When Rb4ZnCdGeSn [Cm] (Cm order with 67% unlike pairs) is calculated with PET-OMat-S (machine-learned potential), the energy relative to the Cm order with 100% unlike pairs is 1.263 meV/atom.